Simulation summary

Crystal & Symmetry & Functional & Result \\
\hline
Ba4ScPu3O12 & C2/m, #12 & r²SCAN+U & largest magnetic moment from the spin density integrated over an atomic sphere 3.49 μ_B \\
Y2CuAuSn2 & Pm & r2SCAN meta-GGA & E_f -0.81 eV atom⁻¹ \\